Calculated properties

rev-vdW-DF2 predicts that C in P63/mmc (graphitic structure, in tension along [2-1-10], other stresses relaxed) (remark: not checked against measurements) has an ε_eng at peak tensile stress of 30 %. RPBE//r2SCAN+rVV10 predicts that the ligand transfer F* + Hhfac → hfac* + HF, which hands hfac to a top Al atom (originally bonded to 5 F) on amorphous form of AlF3 (1.39 nm² surface cell) (remark: not checked against measurements; one site of one small amorphous model; the product has a lower form) has a reaction energy from the separated reactants to the separated products of 1.34 eV and a desorption energy of the volatile product of 0.23 eV. HSE06-D3(BJ)//r2SCAN+rVV10 predicts that the reaction GeH3* + H* → GeH2* + H2(g) (elimination from an adsorbed fragment; the group's H leaves with the other site's H) at two bonded surface atoms (Ge-GeH3 and Ge-H) on otherwise H-covered Si(110) (1.25 nm² cell) (remark: not checked against measurements; the path's product lies well above the lowest) has an overall reaction energy, products separated of 1.88 eV, an E_rxn, adsorbed final state, no desorption of 1.78 eV and a desorption energy of the gas-phase product of 0.10 eV. optB86b-vdW predicts that a bilayer of α-In2Se3-type Ga2Se3 (fourfold side down) sliding from AbBcA BcCaB to AbBcA CaAbC stacking (site letters run upward through the stack, cations lowercase and anions uppercase) (remark: not checked against measurements; rough, as the gap is nearly or fully closed; sensitive to the choice of valence shells) has an interlayer binding energy (in AbBcA BcCaB stacking) of 20.18 meV/Å² and a peak interlayer shear stress (out of AbBcA BcCaB stacking) of 369 MPa. r2SCAN with HSE06 band edges gives Fe at an interstitial site (Fe(i)) in B4C in No. 8 (remark: a lower state may be missing; such peaks were too low in GaN) a PL peak position for radiative electron capture by the +1 charge state of 1.65 eV. HSE06-D3(BJ)//r2SCAN+rVV10 predicts that the reaction O-H* + SiMe2(NMe2)2 → O-SiMe2(NMe2)* + HNMe2 (first ligand exchange) on OH-covered a-SiO2 with 4.1 OH nm⁻² (1.45 nm² surface cell) (remark: r2SCAN+rVV10 missed its lab check on barriers; a higher saddle may lie on the way; one patch of a glass that a learned potential made; other bonds change too; the saddle covers only a later part of the step) has a reverse barrier height with respect to the products in their adsorbed state of 1.06 eV and an overall energy barrier including desorption (largest rise from any state to a later one) of 0.80 eV. HSE06 hybrid DFT predicts that the complex formed by a Zr vacancy defect and an O vacancy defect (Vac(Zr)–Vac(O)) in monoclinic ZrO2 in No. 14 (lowest-energy configuration for each charge state) (remark: not checked against measurements) has a charge-state -2 relaxation volume, Fermi level pinned to the valence band edge of 3.1 Å3, a trace of the relaxation volume tensor for q = -2, EF at the CBM of 4.3 Å3, a dE_f/dε_∥ ((001) biaxial strain, tension positive, charge state -2, EF = E_VBM) of -152 meV/% and a slope of defect formation energy vs. tensile strain, uniaxial stress along [100], charge -2, Fermi level at the valence band edge of -87 meV/%. scalar-relativistic LDA predicts that an isolated pair of neutral Mn and Bi atoms (lowest electronic state found, relative to the separate atoms) (remark: not checked against measurements; lacks spin-orbit coupling, which matters here) has an interatomic potential energy U(r) at r = 1 Å of 193.9 eV, an interatomic potential energy U(r) at r = 1.1 Å of 126.9 eV, an interatomic potential energy U(r) at r = 1.2 Å of 82.75 eV, an interatomic potential energy U(r) at r = 1.3 Å of 53.75 eV, an interatomic potential energy U(r) at r = 1.4 Å of 35.13 eV and an interatomic potential energy U(r) at r = 1.5 Å of 22.48 eV. r2SCAN meta-GGA gives O-vacancy defect in a-In-Ga-Zn-O of metal composition In:Ga:Zn = 4:1:1 (atomic) (avg. over O positions bonded to 3 In) (remark: a learned potential made the glass; not checked against measurements) an energy offset from the mean O site, q = +2 of -0.11 eV. GGA-PBEsol predicts that Si randomly substituted for Hf in HfN in No. 225 (concentration 24% on the hafnium sublattice, 12.0 per 100 sites overall) (remark: the lattice partly rebuilt itself on relaxing; not fully relaxed) has a typical nearest-neighbor distance d(Si–Si) of 2.83 angstrom, a typical nearest-neighbor distance from Si to Hf of 2.88 angstrom, a typical nearest-neighbor distance from Si to N of 1.79 angstrom, a typical nearest-neighbor distance d(Hf–Hf) of 3.04 angstrom, a typical nearest-neighbor distance from Hf to N of 2.19 angstrom and a typical nearest-neighbor distance d(N–N) of 2.74 angstrom. r2SCAN meta-GGA gives the complex formed by a N vacancy defect and a substitutional O impurity at the N site (Vac(N)–O(N)) in beta-Si3N4 (q = 0, N sites with N–Si = 1.73 Å (×3) and N–Si = 1.73–1.74 Å (×3), respectively) (remark: such values missed their lab check) a N 1s BE shift vs. defect-free bulk in the initial-state approximation (single atom 4.2 Å from the defect centre, higher-valued of 2 environments at this distance) of -0.05 eV. rev-vdW-DF2 gives the surface reaction CH3CH(CH3)NC(CH3)NC(CH2)CH3* + O* ⟶ CH3CH(CH3)NC(CH3)NC(CH2)CH2* + OH* on the Cu(111) slab a C-H bond length in the transition state (breaking bond) of 1.40 angstrom, a length of the forming H-O bond in the transition state of 1.21 angstrom, a magnitude of the imaginary vibrational wavenumber at the saddle point, slab kept rigid of 1139 1/cm, a net atomic Bader charges summed over the adsorbate in the transition state of -1.28 e and a ZPE correction to the forward barrier of -0.13 eV. DD-PBE0 on HSE06 geometries gives interstitial F next to interstitial F in InGaZnO4 in P2/m (Ga and Zn ordered in rows, charge -1, spin 1/2, about Cs symmetry, nucleus: In with 6 O at 2.14 to 2.24 Å, 3.12 Å from the atom with the most spin) (remark: this charge is never the stable one) a Voronoi atomic spin population ρ of -0.003 electrons. r2SCAN meta-GGA predicts that an O atom (bonded to 2 In and 2 Zn; 3.51 Å from the defect) at an O vacancy (charge 0; the missing O was bonded to 3 In and 1 Zn; nearest metals In at 1.7 Å, In at 1.9 Å, Zn at 2.2 Å, In at 2.7 Å and In at 3.5 Å) in amorphous In-Ga-Zn-O (In:Ga:Zn = 5:1:3) (remark: not checked against measurements; a learned potential made the glass; with the core hole its sign may differ) has an initial-state oxygen 1s core-electron binding energy minus its mean value in the film without defects of 0.43 eV and an initial-state ΔBE(O 1s) vs. the same atom without the defect of 0.18 eV. transition-state theory on optB88-vdW//r2SCAN+rVV10 gives the reaction [C6H5N]H* + HfCl4 → [C6H5N]HfCl3* + HCl at a full inhibitor layer of aniline (bound by aniline → C6H6N* + ½ H2; 4.5 per nm²), less one molecule per cell, on bare (100) face of TiN (A = 1.78 nm², P = 10 Pa) (remark: not checked against measurements; from a constrained structure, not a true saddle; the products lie above the transition state; with estimated vibrations) a log10 of net reaction events per site per second at 150 °C, disregarding competing reactions of -8.8, a log10 of net reaction events per site per second at 250 °C, disregarding competing reactions of -6.8 and a log10 of net reaction events per site per second at 350 °C, disregarding competing reactions of -5.5. r2SCAN-D4//ωB97X-D3(BJ) predicts that gaseous TaCl3(OEt) (name: trichloro(ethoxo)tantalum) (remark: not checked against measurements) has a VIE of 7.02 eV, an IP_ad of 6.22 eV, a vertical electron affinity of 0.67 eV, an adiabatic electron affinity (EA_a) of 1.40 eV and a VDE of the anion of 2.17 eV. r2SCAN on r2SCAN+rVV10 geometries predicts that one Ne atom in a-SiCN:H with 39 at.% H (modeled as Si36N22C28H54) (remark: not checked against measurements; the glass is a bond-switching model) has an activation energy for permeation, from the gas phase to the top of the easiest path through the glass (median of 5 cells) of 0.20 eV and a median migration energy Em of 5 model cells (deepest site to the peak of the lowest-barrier path across the glass) of 0.24 eV. CCSD(T)//ωB97X-D3(BJ) gives the gas-phase dissociative electron attachment e⁻ + Ga(allyl)Me → Ga(allyl) + CH3⁻ (remark: not checked against measurements) a thermochemical onset at 0 K of 1.12 eV. LAK on r2SCAN geometries predicts that β-Ga2O3 (C2/m) with Nb on 2.5% of the Ga sites (9.5×10²⁰ cm⁻³) (periodic array of neutral dopants, site beside 6 O, at the undoped r2SCAN lattice, site symmetry m, no spin-orbit coupling) (remark: the same calculation in HSE06 missed its lab check; dopant states pin the Fermi level, so the carrier count is an estimate) has a Fermi energy measured from the top of the valence band of 4.008 eV, a shift of the absorption edge to higher energy of 0.766 eV, an optical effective mass of the conduction electrons of 0.379 m_e and a bare free-carrier plasmon energy of 1.29 eV. r2SCAN+rVV10 predicts that a single Ru adatom at a B step (with a triangular microfacet) of Ru(0001), with Mg in every third edge site (remark: this method missed its lab check on barriers; the adatom is metastable, as it's lower once it enters or rearranges the surface; the program warned about an electronic state; functionals disagree on its spin; the slab's magnetism may be an artefact; the added element's arrangement is assumed) has an energy barrier for adatom hops across the upper terrace of 0.591 eV, an activation energy for adatom hopping along the foot of the step of 1.201 eV, a step-descent barrier by hopping, from the upper step edge of 0.874 eV, a ΔEES for the hopping mechanism, ETS(descent) − ETS(terrace) of 0.404 eV, a descent saddle-point energy for the exchange mechanism, relative to the upper-edge adsorption site of 0.553 eV and a ΔEES for the exchange mechanism, ETS(descent) − ETS(terrace) of 0.082 eV. r2SCAN+rVV10//rev-vdW-DF2 predicts that the ligand detachment step Mo(N(CH3)2)2(ad) → Mo(N(CH3)2)(ad) + N(CH3)2(ad) on the (321) facet of Mo (remark: this method puts whole depositions too far uphill) has a ΔE of reaction with adsorbates at infinite separation of -0.48 eV. LAK on r2SCAN geometries gives an In atom (neighbours O at 2.03, 2.07, 2.09, 2.16 and 2.25 Å; nearest metal In at 3.15 Å; 2.83 Å from the defect) at interstitial H (charge +1; as a hydroxyl; nearest metals In at 2.6 Å, Ga at 2.8 Å, In at 2.8 Å, Ga at 3.0 Å and Ga at 3.0 Å) in amorphous In-Ga oxide (In:Ga = 1:1) (remark: such values missed their lab check, which had only other elements; a learned potential made the glass) a ¹¹⁵In NMR quadrupolar coupling parameter C_Q of 338 MHz and a quadrupole asymmetry parameter η of 0.74. r2SCAN meta-GGA predicts that an unsupported nanowire of diameter 0.61 nm with its axis along [110], made of ZrN in No. 225 (periodic Zr4N4 cell of 8 atoms, current parallel to the wire, at 300 K) (remark: not checked against measurements; magnetic here, unlike the bulk, perhaps spuriously; very sensitive to the Fermi level) has a ballistic quantum conductance at ΔEF = -0.2 eV of 2.91 G₀, a ballistic quantum conductance at ΔEF = -0.1 eV of 2.75 G₀, a ballistic quantum conductance at ΔEF = +0.1 eV of 1.02 G₀ and a ballistic quantum conductance at ΔEF = +0.2 eV of 1.53 G₀. harmonic transition-state theory on r2SCAN+rVV10//rev-vdW-DF2 gives the reaction CHCC* → CCC* + H* on Ni/Si-terminated NiSi(111) (remark: the same calculation in rev-vdW-DF2 missed its lab check on barriers) a log10 of the rate constant of the forward reaction in s⁻¹ at 200 °C of -4.4, a log10 of the rate constant of the forward reaction in s⁻¹ at 300 °C of -1.3, a log10 of the rate constant of the forward reaction in s⁻¹ at 400 °C of 1.0 and a log10(k_rev/s⁻¹) at 300 °C, per site at unit coverages of 3.2.